rev-vdW-DF2//r2SCAN+rVV10 gives the reaction OH* + OctSH → C8H17S* + H2O (OctSH = 1-octanethiol) on amorphous HfO2 surface with an OH density of 6.7 nm⁻² (2.39 nm² supercell) (remark: not checked against measurements; one patch of a glass that a learned potential made) a reaction energy (from the separated reactants to the adsorbed products) of -0.90 eV, a reaction energy (from the separated reactants to the separated products) of -0.06 eV, a reaction energy (from the separated reactants to the separated products, with the surface annealed) of -0.29 eV and a desorption energy of the gaseous product of 0.84 eV.